Simulation summary

| compound | case | theory | remark | result |
|---|---|---|---|---|
| Y-doped wurtzite AlN with Y on 8.33% of cation sites | film orientation (0001), +2% biaxial strain, Al44Y4N48 simulation cell, one quasi-random structure | DFT-r2SCAN | not checked against measurements | a-axis length 3.234 Å; cell length c 4.957 Å |
| amorphous 3:1:1 indium-gallium-zinc oxide | In atom (neighbours O at 2.05, 2.10, 2.15, 2.22 and 2.22 Å; nearest metal Ga at 3.15 Å; 4.66 Å from the defect) at an O vacancy (charge +1; the missing O was bonded to 4 In; nearest metals In at 2.1 Å, In at 2.2 Å, In at 2.5 Å, In at 2.6 Å and In at 3.6 Å) | HSE06 on r2SCAN geometries | a learned potential made the glass; the structure isn't a minimum in HSE06; this form is never the stable one in HSE06 | local s spin magnetization inside the PAW sphere 0.005 electrons; p component of the local spin magnetization in the PAW sphere 0.005 electrons; spin-up minus spin-down d occupation in the atom's PAW sphere 0.001 electrons |